Calculated properties

formula, system, functional, remark, result
the gas-phase reaction Co(MeCp)2 + H2O → Co(MeCp)(OH) + MeCpH, -, r2SCAN-D4//PBE0-D3(BJ), not checked against measurements; the saddle lies below the separated products; a ground state's spin is unsure; the products need a change of spin; the barrier from the reactants' complex may be much higher, "enthalpy of activation at 298 K (one step, relative to separated reactants) 95.4 kJ mol⁻¹"
gas-phase reaction BH2N(CH3)2 → BN(CH3)2 + H2, -, ωB97M-V//PBE0-D3(BJ), this method missed its lab check on main-group barriers, ΔH‡ at 298 K for one step 381.1 kJ mol⁻¹
gas-phase reaction TaF5 + NH3 → TaF4(NH2) + HF, -, ωB97M-V//PBE0-D3(BJ), not checked against measurements; the saddle lies below the separated products; the barrier from the reactants' complex may be much higher, "enthalpy of activation at 298 K (one step, relative to separated reactants) 43.4 kJ mol⁻¹; ΔG‡ (298 K, 1 bar), one step, relative to separated reactants 85 kJ mol⁻¹; ΔG‡ (500 K, 1 bar), one step, relative to separated reactants 114 kJ mol⁻¹; ΔG‡ (700 K, 1 bar), one step, relative to separated reactants 142 kJ mol⁻¹"
gas-phase reaction Nb(NEtMe)5 + H2O → Nb(NEtMe)4(OH) + HNEtMe, -, PBE0-D3(BJ), not checked against measurements; the reactants first form a complex; the barrier from the reactants' complex may be much higher, "enthalpy of activation at 298 K (one step, relative to separated reactants) -1.7 kJ mol⁻¹; entropy change from separated reactants to the transition state of one step (298 K, 1 bar) -165 J/(mol K)"
gas-phase reaction Li(NEt2) → LiH + EtN=CHMe, -, ωB97M(2)//PBE0-D3(BJ), not checked against measurements; the saddle lies below the separated products, "enthalpy of activation, ΔH‡, at T = 298 K for one step 89.1 kJ mol⁻¹"
gas-phase reaction GaH2(nPr) → GaH + C3H8, -, r2SCAN-D4//PBE0-D3(BJ), not checked against measurements, "enthalpy of activation, ΔH‡, at T = 298 K for one step 197.9 kJ mol⁻¹"
the gas-phase reaction MoH2Cp2 + Si(O)(OSiH3)2 → MoH(OSiH(OSiH3)2)Cp2, "second reactant: a molecular model of a silanone, which is an Si=O; surface modeled: silica", r2SCAN-D4//ωB97X-D3(BJ), not checked against measurements, ΔH‡(298 K) relative to separated reactants on the singlet surface -37.3 kJ mol⁻¹
gas-phase reaction SeF2 + NH3 → SeF(NH2) + HF, -, ωB97M(2)//PBE0-D3(BJ), not checked against measurements; the barrier from the reactants' complex may be much higher, "enthalpy of activation at 298 K (one step, relative to separated reactants) 99.3 kJ mol⁻¹"
the gas-phase reaction Ru(tBu-amd)2(CO)2 + H2 → RuH(tBu-amd)(CO)2 + HtBu-amd, "tBu-amd: N,N'-di-tert-butylacetamidinato", ωB97M-V//PBE0-D3(BJ), not checked against measurements; oxidative addition wasn't searched, "enthalpy of activation at 298 K (one step, relative to separated reactants) 146.3 kJ mol⁻¹; ΔG‡ (298 K, 1 bar), one step, relative to separated reactants 182 kJ mol⁻¹; ΔG‡ (500 K, 1 bar), one step, relative to separated reactants 207 kJ mol⁻¹; ΔG‡ (700 K, 1 bar), one step, relative to separated reactants 232 kJ mol⁻¹"
gas-phase reaction SiH3(NEt2) + NH3 → SiH2(NH2)(NEt2) + H2, -, ωB97M-V//PBE0-D3(BJ), not checked against measurements; the barrier from the reactants' complex may be much higher, "enthalpy of activation at 298 K (one step, relative to separated reactants) 142.2 kJ mol⁻¹; ΔG‡ (298 K, 1 bar), one step, relative to separated reactants 192 kJ mol⁻¹; ΔG‡ (500 K, 1 bar), one step, relative to separated reactants 225 kJ mol⁻¹; ΔG‡ (700 K, 1 bar), one step, relative to separated reactants 258 kJ mol⁻¹"
the gas-phase reaction GeMe3(NEtMe) → GeHMe3 + MeN=CHMe, -, PBE0-D3(BJ), not checked against measurements, "enthalpy of activation, ΔH‡, at T = 298 K for one step 303.8 kJ mol⁻¹; Δ‡S (one step, 298 K, 1 bar) 2 J/(mol K)"
gas-phase reaction cyclo[C(CH(CH3)2)CH2CH2C(CH3)CHCH] → cyclo[C(C(CH3)2)CH2CHC(CH3)CHCH] + H2, -, RPBE//PBE0-D3(BJ), the same calculation in ωB97M-V missed its lab check on main-group barriers, ΔH‡ at 298 K for one step 400.8 kJ mol⁻¹
gas-phase reaction SiH3(NiPr2) + HF → SiH2F(NiPr2) + H2, -, ωB97M-V//PBE0-D3(BJ), not checked against measurements; the barrier from the reactants' complex may be much higher, "enthalpy of activation at 298 K (one step, relative to separated reactants) 98.2 kJ mol⁻¹; ΔG‡ (298 K, 1 bar), one step, relative to separated reactants 144 kJ mol⁻¹; ΔG‡ (500 K, 1 bar), one step, relative to separated reactants 175 kJ mol⁻¹; ΔG‡ (700 K, 1 bar), one step, relative to separated reactants 207 kJ mol⁻¹"
gas-phase reaction HCOOH → CO2 + H2, -, optB88-vdW//PBE0-D3(BJ), the same calculation in ωB97M-V missed its lab check on main-group barriers, ΔH‡ at 298 K for one step 254.3 kJ mol⁻¹
gas-phase reaction SnH3(iPr) → SnH2 + C3H8, -, ωB97M-V//PBE0-D3(BJ), not checked against measurements, "enthalpy of activation, ΔH‡, at T = 298 K for one step 225.5 kJ mol⁻¹; ΔG^‡ for one step at 298 K, 1 bar 225 kJ mol⁻¹; ΔG^‡ for one step at 500 K, 1 bar 224 kJ mol⁻¹; ΔG^‡ for one step at 700 K, 1 bar 223 kJ mol⁻¹"
the gas-phase reaction GeCl3(NiPr2) → GeCl3(NHiPr) + propene, -, CCSD(T)//PBE0-D3(BJ), not checked against measurements, "enthalpy of activation, ΔH‡, at T = 298 K for one step 277.7 kJ mol⁻¹"